tetragonal Ag1 Al1 Se4 Si1 (No. 82) | PET-MAD-S 1.6+D3(BJ) (machine-learned potential) | elastic constant C44: 30.38 GPa | Poisson's ratio from the Hill-averaged bulk and shear moduli: 0.277 | longitudinal sound velocity vl (polycrystalline): 3.810 km s⁻¹ | isotropic aggregate VS: 2.116 km s⁻¹ | elastic-constant Debye temperature TD: 243.0 K
NbIrTiAl (F-43m) | hybrid DFT (HSE06) (remark: not the ground state) | elastic constant C44: 117.2 GPa | largest atomic spin magnetic moment: 1.794 μB | Poisson's ratio from the Hill-averaged bulk and shear moduli: 0.279 | longitudinal sound velocity vl (polycrystalline): 5.885 km s⁻¹ | isotropic aggregate VS: 3.260 km s⁻¹ | elastic-constant Debye temperature TD: 432.8 K
tetragonal ordered GaSb0.2As0.8 (No. 119) | DFT-PBEsol | elastic constant C44: 49.33 GPa | Poisson's ratio from the Hill-averaged bulk and shear moduli: 0.245 | HV (empirical estimate): 5.994 GPa | longitudinal sound velocity vl (polycrystalline): 4.676 km s⁻¹ | isotropic aggregate VS: 2.717 km s⁻¹ | elastic-constant Debye temperature TD: 312.1 K
Ti2MoSn (P4/mmm) | PET-OMat-S (machine-learned potential) | elastic constant C44: 57.10 GPa | Poisson's ratio from the Hill-averaged bulk and shear moduli: 0.332 | longitudinal sound velocity vl (polycrystalline): 5.195 km s⁻¹ | isotropic aggregate VS: 2.604 km s⁻¹ | elastic-constant Debye temperature TD: 335.5 K
tetragonal As6 Hf4 Pb1 Si1 (No. 121) | PET-OMat-S (machine-learned potential) | elastic constant C44: 32.04 GPa | Poisson's ratio from the Hill-averaged bulk and shear moduli: 0.301 | longitudinal sound velocity vl (polycrystalline): 4.192 km s⁻¹ | isotropic aggregate VS: 2.238 km s⁻¹ | elastic-constant Debye temperature TD: 275.1 K
rhombohedral As2 Hf1 Zn1 (No. 166) | SevenNet-l3i5 (machine-learned potential) | elastic constant C44: 6.32 GPa | Poisson's ratio from the Hill-averaged bulk and shear moduli: 0.419 | longitudinal sound velocity vl (polycrystalline): 3.588 km s⁻¹ | isotropic aggregate VS: 1.338 km s⁻¹ | elastic-constant Debye temperature TD: 167.9 K
hexagonal Fe3 Mg1 Sn2 (No. 191) | hybrid DFT (HSE06) (remark: doubtful) | elastic constant C44: 30.36 GPa | Poisson's ratio from the Hill-averaged bulk and shear moduli: 0.244 | longitudinal sound velocity vl (polycrystalline): 4.565 km s⁻¹ | isotropic aggregate VS: 2.655 km s⁻¹ | elastic-constant Debye temperature TD: 328.3 K
Ba2Co2Zn (R-3m) | DFT-PBEsol | elastic constant C44: -3.42 GPa | largest atomic spin magnetic moment: 0.950 μB
KIrS2 (R3m) | PET-OMAD-S (machine-learned potential) | elastic constant C44: 29.77 GPa | Poisson's ratio from the Hill-averaged bulk and shear moduli: 0.279 | longitudinal sound velocity vl (polycrystalline): 4.496 km s⁻¹ | isotropic aggregate VS: 2.490 km s⁻¹ | elastic-constant Debye temperature TD: 305.7 K
rhombohedral Al1 As5 Ga2 In2 (No. 160) | PET-OMat-S (machine-learned potential) | elastic constant C44: 28.22 GPa | Poisson's ratio from the Hill-averaged bulk and shear moduli: 0.258 | HV (empirical estimate): 4.770 GPa | longitudinal sound velocity vl (polycrystalline): 4.438 km s⁻¹ | isotropic aggregate VS: 2.536 km s⁻¹ | elastic-constant Debye temperature TD: 283.0 K
tetragonal Al5 Nb1 Rh4 (No. 123) | MACE-MPA-0 (machine-learned potential) | elastic constant C44: 116.6 GPa | Poisson's ratio from the Hill-averaged bulk and shear moduli: 0.291 | longitudinal sound velocity vl (polycrystalline): 6.431 km s⁻¹ | isotropic aggregate VS: 3.491 km s⁻¹ | elastic-constant Debye temperature TD: 479.7 K
rhombohedral Pb3 Pt1 S7 Te1 (No. 160) | rev-vdW-DF2 | elastic constant C44: 1.30 GPa | Poisson's ratio from the Hill-averaged bulk and shear moduli: 0.418
rhombohedral Li1 P1 Sr1 (No. 166) | PET-OMat-S (machine-learned potential) | elastic constant C44: 7.97 GPa | Poisson's ratio from the Hill-averaged bulk and shear moduli: 0.304 | longitudinal sound velocity vl (polycrystalline): 4.539 km s⁻¹ | isotropic aggregate VS: 2.407 km s⁻¹ | elastic-constant Debye temperature TD: 267.2 K
hexagonal As1 N2 P1 Ta4 (No. 187) | MACE-MPA-0 (machine-learned potential) | elastic constant C44: 142.6 GPa | Poisson's ratio from the Hill-averaged bulk and shear moduli: 0.344 | longitudinal sound velocity vl (polycrystalline): 5.412 km s⁻¹ | isotropic aggregate VS: 2.638 km s⁻¹ | elastic-constant Debye temperature TD: 371.6 K
Ge9Si (I-4) | MACE-MPA-0 (machine-learned potential) | elastic constant C44: 54.81 GPa | Poisson's ratio from the Hill-averaged bulk and shear moduli: 0.259 | HV (empirical estimate): 6.526 GPa | longitudinal sound velocity vl (polycrystalline): 5.192 km s⁻¹ | isotropic aggregate VS: 2.963 km s⁻¹ | elastic-constant Debye temperature TD: 344.7 K
rhombohedral Al1 N4 Sc2 Y1 (No. 160) | MACE-MPA-0+D3(BJ) (machine-learned potential) | elastic constant C44: 141.3 GPa | Poisson's ratio from the Hill-averaged bulk and shear moduli: 0.219 | longitudinal sound velocity vl (polycrystalline): 8.997 km s⁻¹ | isotropic aggregate VS: 5.395 km s⁻¹ | elastic-constant Debye temperature TD: 793.9 K
tetragonal K1 Li2 P1 S4 (No. 121) | SevenNet-0 (machine-learned potential) | elastic constant C44: 10.27 GPa | Poisson's ratio from the Hill-averaged bulk and shear moduli: 0.299 | longitudinal sound velocity vl (polycrystalline): 4.216 km s⁻¹ | isotropic aggregate VS: 2.259 km s⁻¹ | elastic-constant Debye temperature TD: 267.8 K
tetragonal ordered Sr0.8Ca0.2S (No. 139) | PET-MAD-S 1.6 (machine-learned potential) | elastic constant C44: 29.01 GPa | Poisson's ratio from the Hill-averaged bulk and shear moduli: 0.228 | longitudinal sound velocity vl (polycrystalline): 5.474 km s⁻¹ | isotropic aggregate VS: 3.249 km s⁻¹ | elastic-constant Debye temperature TD: 357.9 K
tetragonal ordered HgSe0.25Te0.75 (No. 121) | Stillinger-Weber (force field) | elastic constant C44: 18.61 GPa | Poisson's ratio from the Hill-averaged bulk and shear moduli: 0.346 | longitudinal sound velocity vl (polycrystalline): 2.822 km s⁻¹ | isotropic aggregate VS: 1.371 km s⁻¹ | elastic-constant Debye temperature TD: 144.1 K
tetragonal Ag1 Cd2 Ga1 S4 (No. 121) | MACE-MPA-0 (machine-learned potential) | elastic constant C44: 25.18 GPa | Poisson's ratio from the Hill-averaged bulk and shear moduli: 0.355 | longitudinal sound velocity vl (polycrystalline): 4.050 km s⁻¹ | isotropic aggregate VS: 1.918 km s⁻¹ | elastic-constant Debye temperature TD: 221.9 K
tetragonal Au4 In2 La5 Y1 (No. 107) | DFT-PBEsol | elastic constant C44: 21.42 GPa | Poisson's ratio from the Hill-averaged bulk and shear moduli: 0.375 | longitudinal sound velocity vl (polycrystalline): 3.138 km s⁻¹ | isotropic aggregate VS: 1.405 km s⁻¹ | elastic-constant Debye temperature TD: 158.7 K
In6GaSb2As5 (R3m) | PET-OMAD-S (machine-learned potential) | elastic constant C44: 21.00 GPa | Poisson's ratio from the Hill-averaged bulk and shear moduli: 0.294 | HV (empirical estimate): 3.597 GPa | longitudinal sound velocity vl (polycrystalline): 3.819 km s⁻¹ | isotropic aggregate VS: 2.062 km s⁻¹ | elastic-constant Debye temperature TD: 222.7 K
tetragonal Au2 Cu2 In1 Sn1 (No. 107) | MACE-MPA-0 (machine-learned potential) | elastic constant C44: 21.07 GPa | Poisson's ratio from the Hill-averaged bulk and shear moduli: 0.383 | longitudinal sound velocity vl (polycrystalline): 3.103 km s⁻¹ | isotropic aggregate VS: 1.353 km s⁻¹ | elastic-constant Debye temperature TD: 171.5 K
rhombohedral Au1 Br1 Rb2 (No. 166) | SevenNet-0+D3(BJ) (machine-learned potential) (remark: doubtful: it relaxed to a cell whose proportions differ from the given one's by over 8%) | elastic constant C44: 12.55 GPa | Poisson's ratio from the Hill-averaged bulk and shear moduli: 0.281 | longitudinal sound velocity vl (polycrystalline): 2.316 km s⁻¹ | isotropic aggregate VS: 1.278 km s⁻¹ | elastic-constant Debye temperature TD: 122.7 K
trigonal Cd3 Hg1 S2 Se2 (No. 156) | PET-OMat-S (machine-learned potential) | elastic constant C44: 14.26 GPa | Poisson's ratio from the Hill-averaged bulk and shear moduli: 0.347 | longitudinal sound velocity vl (polycrystalline): 3.502 km s⁻¹ | isotropic aggregate VS: 1.694 km s⁻¹ | elastic-constant Debye temperature TD: 186.2 K
tetragonal Pb1 Sn4 (No. 87) | PET-OMat-S (machine-learned potential) | elastic constant C44: 7.09 GPa | Poisson's ratio from the Hill-averaged bulk and shear moduli: 0.439 | longitudinal sound velocity vl (polycrystalline): 2.465 km s⁻¹ | isotropic aggregate VS: 0.813 km s⁻¹ | elastic-constant Debye temperature TD: 89.68 K
trigonal Al2 As1 Bi5 In4 (No. 156) | PET-MAD-S 1.6 (machine-learned potential) | elastic constant C44: 18.78 GPa | Poisson's ratio from the Hill-averaged bulk and shear moduli: 0.281 | longitudinal sound velocity vl (polycrystalline): 3.259 km s⁻¹ | isotropic aggregate VS: 1.798 km s⁻¹ | elastic-constant Debye temperature TD: 183.2 K
VCo2Zn (P4/mmm) | PET-OMat-S (machine-learned potential) (remark: doubtful: the cell is unstable against strain in DFT) | elastic constant C44: 89.37 GPa | Poisson's ratio from the Hill-averaged bulk and shear moduli: 0.348
hexagonal In3 Ni2 Zr1 (No. 191) | PET-OMat-S (machine-learned potential) | elastic constant C44: 66.42 GPa | Poisson's ratio from the Hill-averaged bulk and shear moduli: 0.309 | longitudinal sound velocity vl (polycrystalline): 4.594 km s⁻¹ | isotropic aggregate VS: 2.413 km s⁻¹ | elastic-constant Debye temperature TD: 302.2 K
Y3CdAl3Ge2 (P-62m) | PET-MAD-S 1.6 (machine-learned potential) | elastic constant C44: 46.22 GPa | Poisson's ratio from the Hill-averaged bulk and shear moduli: 0.299 | longitudinal sound velocity vl (polycrystalline): 4.782 km s⁻¹ | isotropic aggregate VS: 2.562 km s⁻¹ | elastic-constant Debye temperature TD: 309.0 K
hexagonal ordered ZnTe0.25S0.75 (No. 186) | PET-OMat-S (machine-learned potential) | elastic constant C44: 23.51 GPa | max. Γ phonon freq. (computed cell): 297.7 cm-1 | mixing energy relative to ZnS and ZnTe in the P63mc structure: 37.09 meV atom⁻¹ | Poisson's ratio from the Hill-averaged bulk and shear moduli: 0.295 | longitudinal sound velocity vl (polycrystalline): 4.612 km s⁻¹ | isotropic aggregate VS: 2.488 km s⁻¹
rhombohedral F6 Hg1 Zr1 (No. 148) | DFT-PBEsol (remark: doubtful: the cell is unstable against strain in DFT) | elastic constant C44: 11.00 GPa | Poisson's ratio from the Hill-averaged bulk and shear moduli: 0.037 | longitudinal sound velocity vl (polycrystalline): 1.835 km s⁻¹ | isotropic aggregate VS: 1.272 km s⁻¹ | elastic-constant Debye temperature TD: 154.9 K